compound; case; method; remark; result
reaction Ti(CH3CH(CH3)O)4* → Ti(CH3CH(CH3)O)3(CH3C(CH3)O)* + H* on Si-terminated C54-TiSi2(111) precovered with 13.2 H per nm²; 1.82 nm² cell; harmonic transition-state theory on r2SCAN+rVV10//rev-vdW-DF2; "the same calculation in rev-vdW-DF2 missed its lab check on clean surfaces' barriers; the surface itself rearranges; the layer has a lower arrangement that the search missed; the layer rearranges into a higher form than its reference, and a lower one may exist; the search may have missed a lower arrangement of the layer; may include a further rebuilding of the surface; may be too fast, as any rise to the separated fragments isn't counted"; "log10 of the forward rate constant in s⁻¹ (200 °C) -4.1; log10 of the forward rate constant in s⁻¹ (300 °C) -1.0; log10 of the forward rate constant in s⁻¹ (400 °C) 1.2"
the reaction cyclo[CH2CH2CH2CH2CH2]* → cyclo[CH2CH2CH2CH2CH]* + H* on Al-terminated Ni2Al3(10-11); -; harmonic transition-state theory on optB88-vdW//rev-vdW-DF2; the same calculation in rev-vdW-DF2 missed its lab check on barriers; "log10 of the forward rate constant in s⁻¹ (200 °C) 2.3; log10 of the forward rate constant in s⁻¹ (300 °C) 3.9; log10 of the forward rate constant in s⁻¹ (400 °C) 5.0; log10 of the backward rate constant in s⁻¹ (300 °C, per site at unit coverages) -0.6; log10 of the reaction probability per collision from the gas (300 °C) -7.4"